{"compound": "rhombohedral LaPt2Si", "space_group": "R-3m", "system": "uniaxial strain ε = +2% along [11-20]", "method": "BLYP", "electronic DOS in a window of about ±0.2 eV centered on the Fermi energy [states/eV per atom]": 0.542, "mean Fermi speed [10⁵ m/s]": 5.699, "energy relative to the unstrained structure [meV per atom]": 2.407, "σ (uniaxial, tension positive) [GPa]": 1.665}